According to r2SCAN meta-GGA, Bi3K4SbO12 (space group #146) has a G of 36 GPa and an elastic modulus of 92 GPa. At the r2SCAN meta-GGA level, the epsilon-FeSi (1 1 0) surface shows a surface energy per unit area of 2.10 J m⁻². At the r2SCAN meta-GGA level, AlGaAgKO4 (space group #7) shows a G of 36 GPa and an elastic modulus of 95 GPa. At the r2SCAN+rVV10 level, CuAsO2 (space group #57) shows a density of 5.10 g/cc, a decomposition energy (negative if stable) of 87 meV/atom and a cohesive energy of 4.15 eV/atom. According to r2SCAN meta-GGA, PtPd3Ni2Hf2 (space group #8) has a formation enthalpy of -0.79 eV/atom. At the r2SCAN meta-GGA level, Be2CuPt (space group #225) shows a mean atomic volume of 10.6 A^3/atom. According to r2SCAN+rVV10, spinel Al2HgS4 has a formation enthalpy of -0.99 eV/atom. At the HSE06 hybrid DFT level, Na2TaNbSe2S2 (space group P-6m2) shows a formation enthalpy of -1.22 eV/atom. According to r2SCAN meta-GGA, LiCu3N (space group Pm-3m) has a mean atomic volume of 11.5 A^3/atom. According to HSE06 hybrid DFT, Bi2Si3O9 (space group #176) has a calculated bandgap energy of 5.09 eV. At the r2SCAN meta-GGA level, WTi3 (space group #11) shows a bulk modulus of 137 GPa. At the r2SCAN meta-GGA level, Na2B4N5H (space group #62) shows a magnetic moment of 0.00 μ_B/atom. According to r2SCAN meta-GGA, the In2Pt2Sc (0 1 2) surface (space group #59) has an electron work function of 3.97 eV. At the r2SCAN+rVV10 level, InGdBr6 (space group #5) shows a formation enthalpy of -1.53 eV/atom. According to HSE06 hybrid DFT, V3ScO9 (space group #15) has a calculated bandgap energy of 4.11 eV. At the r2SCAN+rVV10 level, Bi14GdLaTe16Se16 (space group #1) (remark: the magnetic order is undecided) shows a highest magnetic moment on any atom of 7.01 Bohr magnetons, a saturation magnetic polarisation Js of 0.05 T and an energy by which FM order is favored over the best competing order of 0.0 meV per magnetic atom.